Computed values

alpha-CaF$_{2}$, interstitial phosphorus ($\mathrm{P_{i}}$) / HSE06 hybrid DFT (remark: this charge state isn't settled) / distance between P and its nearest neighbor F in the +5 charge state: 1.59 angstrom / distance between P and its nearest neighbor F in the +3 charge state: 1.65 angstrom / distance between P and its nearest neighbor F in the +1 charge state: 1.97 angstrom / distance between P and its nearest neighbor F in the 0 charge state: 1.89 angstrom / distance between P and its nearest neighbor F in the -1 charge state: 1.80 angstrom / distance between P and its nearest neighbor Ca in the -3 charge state: 2.48 angstrom